DFT results

Q: What does PBEsol give for Sc4Ag3Zn (space group P4/mmm, No. 123)?
A: The net magnetic moment μ is 0.00 μ_B/atom.

Task: estimate the r²SCAN result for Y2AuTe (space group Cmcm).
Answer: net magnetic moment μ 0.00 μ_B/atom

Q: What does r²SCAN+rVV10 give for Ba2La3NdCu2O10 (space group Amm2, No. 38) (remark: 4f moments left out; the magnetic order is undecided)?
A: The net magnetic moment μ is 0.11 μ_B/atom.

Q: What does r²SCAN give for Ca5Al5Sn (space group P-6m2)?
A: The net magnetic moment μ is 0.00 μ_B/atom.

Task: estimate the r²SCAN+rVV10 result for RbAgZrS3 (space group P2_1/m, No. 11).
Answer: net magnetic moment μ 0.00 μ_B/atom

Task: estimate the r²SCAN+rVV10 result for Ge2TeSe (space group R-3m).
Answer: net magnetic moment μ 0.00 μ_B/atom

Task: estimate the r²SCAN result for Mg2GaCr3S8 (space group R-3m, No. 166).
Answer: net magnetic moment μ 0.00 μ_B/atom

Q: What does r²SCAN+rVV10 give for Ac3Bi2Te (space group Immm, No. 71)?
A: The net magnetic moment μ is 0.00 μ_B/atom.

Q: What does HSE06 give for CuAu-type CuGaS2?
A: The net magnetic moment μ is 0.00 μ_B/atom.

Q: What does r²SCAN give for TiCd (space group P4/nmm, No. 129)?
A: The net magnetic moment μ is 0.00 μ_B/atom.

Q: What does r²SCANh give for delafossite LuAgO2?
A: The net magnetic moment μ is 0.00 μ_B/atom.

Q: What does r²SCAN+rVV10 give for HoAl3Cl12 (space group P3112) (remark: 4f moments left out)?
A: The net magnetic moment μ is 0.00 μ_B/atom.

Task: estimate the r²SCAN result for LiNb3O8 (space group P2_1/c, No. 14).
Answer: net magnetic moment μ 0.00 μ_B/atom

Q: What does r²SCAN give for NdRh3H6 (space group Cm) (remark: 4f moments left out)?
A: The net magnetic moment μ is 0.00 μ_B/atom.

Q: What does r²SCAN+rVV10 give for AgCuZnSiTe4 (space group I-4, No. 82)?
A: The net magnetic moment μ is 0.00 μ_B/atom.

Q: What does r²SCAN give for Mg2Cu3Ge (space group P6_3/mmc, No. 194)?
A: The net magnetic moment μ is 0.00 μ_B/atom.